1. cubic BN, complex formed by B-site Si and a N-site vacancy, charge -1, spin 1/2, about C1 symmetry, nucleus: B with 3 N at 1.54 to 1.62 Å and 1 Si at 2.00 Å, 2.72 Å from the atom with the most spin: PBEsol on HSE06 geometries a_iso(¹¹B) 27.0 MHz, ¹¹B anisotropic hyperfine constant b (A∥ = a + 2b) 4.65 MHz, boron-11 quadrupole coupling constant (QCC) -2.12 MHz, Voronoi atomic spin population ρ 0.060 electrons